Calculated properties

According to r2SCAN meta-GGA, cupric oxide (CuO) in #156 (remark: doubtful: a missing or small moment may come from starting with too little spin, or none) has a minimum optical phonon frequency ω_min at the Γ point (imaginary modes negative) of 34.11 cm^-1. At the DFT (PBEsol) level, Cu5SnSb in #123 shows a minimum optical phonon frequency ω_min at the Γ point (imaginary modes negative) of 78.58 cm^-1, a phonon contribution to the basal-plane electrical resistivity at room temperature of 7.965 μΩ-cm, a phonon-induced electrical resistivity in the c direction at room temperature of 9.935 μΩ-cm, an e-ph coupling constant of 0.292 and an electronic mean free path at room temperature of 13.95 nm. At the r2SCAN meta-GGA level, CaIrRuSi2 in I-4m2 shows a minimum optical phonon frequency ω_min at the Γ point (imaginary modes negative) of 162.3 cm^-1. According to r2SCAN meta-GGA, NbRu2Pt in #123 (applied [100]–[001] shear of +3.38%) has a minimum optical phonon frequency ω_min at the Γ point (imaginary modes negative) of 114.3 cm^-1.